[DFT (r2SCAN)] amorphous oxide with a metal composition of In:Ga:Zn = 1:4:1, O atom (bonded to 1 In, 1 Ga and 2 Zn; 3.86 Å from the defect) at interstitial H (charge +1; as a hydroxyl; nearest metals Zn at 2.4 Å, In at 2.7 Å, In at 2.8 Å, Zn at 2.9 Å and Ga at 3.2 Å) (remark: such values missed their lab check; a learned potential made the glass): quadrupole coupling C_Q of ¹⁷O = 3.44 MHz, field-gradient asymmetry η = 0.80